Simulation summary

Within r2SCAN+rVV10, K$_2$Ga$_7$Te (space group R$\bar{3}$m, rhombohedral) is found to have a ΔH$_f$ of -0.32 eV/atom.

Ta$_2$GeB$_2$ (space group Pmmn, orthorhombic) was studied in r2SCAN, where its ΔH$_f$ equals -0.56 eV/atom.

Y$_3$TiO$_6$ (space group Ia$\bar{3}$, cubic) was studied in r2SCAN+U, where its ΔH$_f$ equals -3.72 eV/atom.

Within r2SCAN, HfFe$_6$Si$_6$ (space group Immm, orthorhombic) is found to have a ΔH$_f$ of -0.35 eV/atom.

ZnInGa$_2$As$_3$Te (space group Pmn2$_1$, orthorhombic) was studied in r2SCAN+rVV10, where its ΔH$_f$ equals -0.40 eV/atom.

CuWN$_2$ (space group P6$_3$/mmc, hexagonal) was studied in r2SCAN, where its ΔH$_f$ equals -0.20 eV/atom.

Within PBEsol, Sr2Th3Hf5N10 (space group C2/m) is found to have a ΔH$_f$ of -1.66 eV/atom.

Cu$_2$Mg$_{10}$Zn$_{13}$Te$_{24}$ (space group Pm, monoclinic) was studied in r2SCAN, where its ΔH$_f$ equals -0.71 eV/atom.

Within r2SCAN+rVV10, CaPb$_2$ZnTe$_2$O$_{12}$ (space group P$\bar{3}$, trigonal) is found to have a ΔH$_f$ of -1.43 eV/atom.

Zr$_5$CSb$_3$ (space group P6$_3$/mcm, hexagonal) was studied in r2SCAN, where its ΔH$_f$ equals -0.88 eV/atom.

Within r2SCAN, RhPt$_2$Cu (space group R$\bar{3}$m, rhombohedral) is found to have a ΔH$_f$ of -0.09 eV/atom.

BaSr$_2$Sc$_6$Zr$_6$Sb$_6$S$_3$ (space group Immm, orthorhombic) was studied in r2SCAN, where its ΔH$_f$ equals -1.20 eV/atom.